compound; symmetry; case; experiment; method; bulk modulus [GPa]
Al; Fm-3m; -; bulk modulus = 75.2 GPa (isothermal); PET-OMAD-S (machine-learned potential); 82
TiZr₂N₃; I4/mmm, #139; -; -; GGA-PBEsol; 267
Y2ZnCu; Fm-3m; -; -; GGA-PBE; 66
NbRuCo2; P4/mmm; -; -; GGA-PBEsol; 272
Ti₃W₃Al₂; R32, #155; -; -; PET-OMat-S (machine-learned potential); 164
CsBr; Pm-3m; on the lattice of CsCl; unstrained CsBr (phase not stated): bulk modulus = 15.8 GPa (298 K, adiabatic, from single-crystal elastic constants, ultrasonic); PET-OMAD-S (machine-learned potential); 29
rhombohedral Al4C3; R-3m; -1% biaxial strain in the (0001) plane; unstrained Al4C3 (R-3m): bulk modulus = 233 GPa; GGA-PBEsol; 177
InBP₂; R3̄m, #166; -; -; MACE-MPA-0 (machine-learned potential); 67
rutile germania; -; pressurized to 8 GPa; GeO2 (rutile structure, P42/mnm) at ambient pressure: bulk modulus = 257.6 GPa (298 K, adiabatic); GGA-PBEsol; 273
AuCu3-type ScPd₃; -; -; -; GGA-PBEsol; 169
TaNbCN; P3m1, #156; -; -; MACE-MPA-0 (machine-learned potential); 330
B2 YAu; -; -; -; PET-OMAD-S (machine-learned potential); 89